* zinc-blende GaP (F-43m), Pt on Ga's site, charge +1, spin 1, about Cs symmetry, nucleus: P with 4 Ga at 2.36 to 2.37 Å, 5.93 Å from the atom with the most spin, mean of 3 alike: r²SCAN on HSE06 geometries (remark: the ground state is unsure; the isotropic part lacks core polarization) isotropic ³¹P hyperfine coupling a 24.2 MHz, axial ³¹P hyperfine coupling b (A∥ = a + 2b) 4.84 MHz
* zinc-blende InP (F-43m), Sn on In's site next to a vacancy of P, charge +1, spin 1/2, about Cs symmetry, nucleus: P with 3 In at 2.56 to 2.57 Å and 1 Sn at 2.61 Å, 4.91 Å from the atom with the most spin, mean of 2 alike: HSE06 (remark: this charge is never the stable one; the isotropic part lacks core polarization) isotropic ³¹P hyperfine coupling a 123 MHz, axial ³¹P hyperfine coupling b (A∥ = a + 2b) 15.2 MHz